formula; space group; system; theory; remark; result
cubic ordered Na₀.₂₅Li₂.₇₅P; No. 221; temperature: 1000; PET-MAD corrected by r2SCAN+rVV10, by classical dynamics; -; mean linear thermal expansion from 300 K to 1000 K in dynamics under a potential corrected by DFT 61.0 10⁻⁶/K
monoclinic Ag1 Rb3; No. 12; -; a search for other structures (r2SCAN, from learned potentials' guesses); -; height above the crystal of the lowest other structure that a search finds -1 meV per atom
MgSiAs2; Pna21; -; a fit to the RPA's screening (on r2SCAN's bands); -; inverse range of the screening 1.16 Å⁻¹
hexagonal Al4 C4 Mg3 S1; No. 194; -; r2SCAN with the gap of HSE06, with independent particles; -; "film's extinction coefficient k at 633 nm 0.00; film's refractive index n at 633 nm 2.71"
orthorhombic Mg1 O1 Zr3; No. 63; -; r²SCAN; -; "resistivity at 300 K of a square wire 8 nm wide in r2SCAN, with any correction for spin-orbit coupling 37.6 μΩ cm; Drude lifetime of the electrons at 300 K in r2SCAN, with any correction for spin-orbit coupling 10.9 fs; phonon-limited resistivity at 77 K by Ziman's formula in r2SCAN, with any correction for spin-orbit coupling 7.29 μΩ cm; plasma energy in r2SCAN, with any correction for spin-orbit coupling 2.91 eV; rise of the phonon-limited resistivity with temperature at 300 K in r2SCAN, with any correction for spin-orbit coupling 0.380 % per K; ratio of the highest to the lowest resistivity by direction 4.80"
triclinic B3 In2 Se3; No. 2; -; HSE06; -; calculated least direct gap 1.88 eV
Mg5Ge2N6; Pmma; -; HSE06; -; energy of formation -0.58 eV/atom
Mg3Sn; Pm-3m; -; r²SCAN; -; "shear modulus 28 GPa; Young's modulus 71 GPa"
triclinic Br4 F10 H4 Si3 Y4; No. 2; -; HSE06; -; calculated band gap 4.57 eV
trigonal Bi2 Ca3 La3 Te4; No. 164; (011̄4) slab; r2SCAN+rVV10; -; surface energy 0.54 J/m2
monoclinic C6 Ca1 K6 N12 Na1 Sc1; No. 10; -; r²SCAN; -; energy of formation -0.75 eV/atom
HoYRu2B4; Amm2; -; r²SCAN; -; volume 14.4 Å³/atom
rhombohedral O2 Zr3; No. 167; (101̄1) slab; r²SCAN; -; work function 2.91 eV
orthorhombic Pt1 Sb2 Sr2; No. 36; (010) slab; r²SCAN; may be polar; surface energy 0.72 J/m2
trigonal Bi4 Te1; No. 164; -; r2SCAN+rVV10; -; energy of formation -0.09 eV/atom
GaAlF4; Cc; (100) surface; r²SCAN; -; ionization energy 4.21 eV